Calculated properties

Compound	Space group	System	Method	Remark	Step dipole moment per repeat unit (positive when it reduces the work function) [D]
TiN	Fm-3m	open step along [11-2] on the Ti-ended (111) surface, unreconstructed, one layer high, from the vicinal (153) surface with terraces 4.5 Å wide, second lowest-energy edge termination in PBEsol at midway chemical potentials, whose least coordinated atom is Ti with 2 neighbours, stoichiometric	r2SCAN+rVV10 on rescaled PBEsol geometries	run without spin, though a magnetic state lies lower; such dipoles came out smaller than the few measured ones	0.999
Co	P6_3/mmc	step running along [-12-10] that results from misorientation towards (0001) on the (10-11) surface, unreconstructed, terrace ending in a close pair of planes, one layer high, from the vicinal (10-12) surface with terraces 5.5 Å wide, second lowest-energy edge termination in PBEsol, whose least coordinated atom is Co with 7 neighbours	RPBE on rescaled PBEsol geometries	such dipoles came out smaller than the few measured ones	0.109